| formula | method | remark | energy of adsorption from the free atom (negative for stable adsorption) [eV] |
|---|---|---|---|
| lone C ad-atom on Ru(10-10) | r²SCAN+rVV10 | not checked against measurements; the slab's magnetism may be an artefact | -7.282 |
| lone P ad-atom on Pd(100) | PBEsol | not checked against measurements | -6.965 |